Computed values

| Crystal | Symmetry | Theory | Bulk modulus [GPa] | measured |
|---|---|---|---|---|
| Cd2SSe | P-4m2 | RPBE | 49 | - |
| face-centered cubic elemental ruthenium | - | CHGNet 0.3.0 (machine-learned potential) | 284 | Ru (hcp, P63/mmc): bulk modulus 320.8 GPa |